Task: estimate the r2SCAN+U result for Ba<sub>3</sub>Ho<sub>2</sub>Cu<sub>2</sub>PtO<sub>10</sub> [#12].
Answer: per-atom electron population of the occupied Pt(5d) states 7.7, normalized first moment of the occupied Pt 5d projected density of states about the VBM -3.70 eV, per-atom electron population of the occupied O(2p) states 5.1 and normalized first moment of the occupied O 2p projected density of states about the VBM -2.49 eV

Q: What does DFT-r2SCAN give for BaPtO₂ [Cmcm, No. 63]?
A: The per-atom electron population of the occupied Ba(5p) states is 5.9, the normalized first moment of the occupied Ba 5p projected density of states about the VBM is -13.17 eV, the per-atom electron population of the occupied Pt(5d) states is 8.4, the normalized first moment of the occupied Pt 5d projected density of states about the VBM is -3.48 eV, the per-atom electron population of the occupied O(2p) states is 5.0 and the normalized first moment of the occupied O 2p projected density of states about the VBM is -4.50 eV.

Task: estimate the DFT-r2SCAN result for VCo<sub>9</sub>Al<sub>2</sub> [#123].
Answer: per-atom electron population of the occupied V(3d) states 3.9, normalized first moment of the occupied V 3d projected density of states about E<sub>F</sub> -2.87 eV, per-atom electron population of the occupied Co(3d) states 7.8, normalized first moment of the occupied Co 3d projected density of states about E<sub>F</sub> -2.77 eV, per-atom electron population of the occupied Al(3p) states 2.6 and normalized first moment of the occupied Al 3p projected density of states about E<sub>F</sub> -4.45 eV

Q: What does DFT-r2SCAN give for LaGaO<sub>2</sub>S [#99]?
A: The per-atom electron population of the occupied Ga(4p) states is 1.0, the normalized first moment of the occupied Ga 4p projected density of states about the VBM is -3.95 eV, the per-atom electron population of the occupied O(2p) states is 4.8, the normalized first moment of the occupied O 2p projected density of states about the VBM is -2.19 eV, the per-atom electron population of the occupied S(3p) states is 4.7 and the normalized first moment of the occupied S 3p projected density of states about the VBM is -1.40 eV.

Task: estimate the DFT-r2SCAN result for LaPt<sub>2</sub>Zn<sub>3</sub> [#191].
Answer: per-atom electron population of the occupied Zn(3d) states 10 and normalized first moment of the occupied Zn 3d projected density of states about E<sub>F</sub> -7.49 eV

Task: estimate the DFT-r2SCAN result for Ba<sub>7</sub>Sn<sub>3</sub>N<sub>2</sub> [#65].
Answer: per-atom electron population of the occupied Ba(5p) states 6.0, normalized first moment of the occupied Ba 5p projected density of states about E<sub>F</sub> -13.67 eV, per-atom electron population of the occupied Sn(5s) states 1.7, normalized first moment of the occupied Sn 5s projected density of states about E<sub>F</sub> -6.55 eV, per-atom electron population of the occupied Sn(5p) states 3.7 and normalized first moment of the occupied Sn 5p projected density of states about E<sub>F</sub> -1.17 eV

Task: estimate the DFT-r2SCAN result for InGa<sub>2</sub>Sn<sub>2</sub> [#127].
Answer: per-atom electron population of the occupied Ga(4p) states 1.9, normalized first moment of the occupied Ga 4p projected density of states about E<sub>F</sub> -4.00 eV, per-atom electron population of the occupied Sn(5s) states 1.5, normalized first moment of the occupied Sn 5s projected density of states about E<sub>F</sub> -6.54 eV, per-atom electron population of the occupied Sn(5p) states 2.2 and normalized first moment of the occupied Sn 5p projected density of states about E<sub>F</sub> -3.50 eV

Task: estimate the r2SCAN+rVV10 result for CeIrI [#164].
Answer: per-atom electron population of the occupied Ce(5d) states 1.9, normalized first moment of the occupied Ce 5d projected density of states about E<sub>F</sub> -3.27 eV, per-atom electron population of the occupied Ce(4f) states 1.2, normalized first moment of the occupied Ce 4f projected density of states about E<sub>F</sub> -0.37 eV, per-atom electron population of the occupied Ir(5d) states 8.0 and normalized first moment of the occupied Ir 5d projected density of states about E<sub>F</sub> -3.00 eV